DFT results

| compound | symmetry | functional | cell volume per atom [A^3/atom] |
|---|---|---|---|
| orthorhombic AlLa<sub>5</sub> | Cmmm | DFT (PBEsol) | 30 |